DFT results

When aluminum on the gallium sublattice at a threading edge dislocation with b = 1/3⟨11-20⟩ in GaN (P6₃mc) (Burgers vector 1/3⟨11-20⟩, line along [0001], glide plane (1-100), core structure: 8 ring, one defect per 10.4 Å of line) is calculated with r2SCAN, the shortest interatomic distance from Al in the bulk crystal (charge state 0) is 1.89 Å, the Löwdin charge of Al in the bulk, charge state 0 is 1.11 e and the ΔV_rel (bulk, q = 0) is -2.0 Å^3.
When Al dopant on the Si sublattice at the C-core Lomer dislocation (pure edge) in SiC (F4̄3m) (Burgers vector 1/2⟨110⟩, line along ⟨110⟩, glide plane (001), core structure: 5/7 ring, one defect per 12.3 Å of line) is calculated with r2SCAN (remark: the crystal between the cell's cores is strongly sheared), the shortest interatomic distance from Al in the bulk crystal (charge state -1) is 1.97 Å and the Löwdin charge of Al in the bulk, charge state -1 is 0.82 e.